Ni3Ba3As4 (Cmcm, no. 63) by DFT (r2SCAN) → density ρ 5.98 g cm⁻³, decomposition energy ΔE_d (compound minus competing phases) 21 meV per atom, cohesive energy 4.04 eV atom⁻¹, Fermi-level density of states 0.39 per eV per atom
BiPd2Sr (Pmmn, no. 59) by r2SCAN+rVV10 → density ρ 8.83 g cm⁻³, decomposition energy ΔE_d (compound minus competing phases) 41 meV per atom, cohesive energy 3.98 eV atom⁻¹, Fermi-level density of states 0.52 per eV per atom
SnN2O6 (P2_1/m, no. 11) by r2SCAN+rVV10 → density ρ 3.27 g cm⁻³, decomposition energy ΔE_d (compound minus competing phases) 211 meV per atom, cohesive energy 3.95 eV atom⁻¹
potassium monoferrite (Cc, no. 9) by DFT (r2SCAN) → density ρ 2.66 g cm⁻³, decomposition energy ΔE_d (compound minus competing phases) 51 meV per atom, cohesive energy 4.55 eV atom⁻¹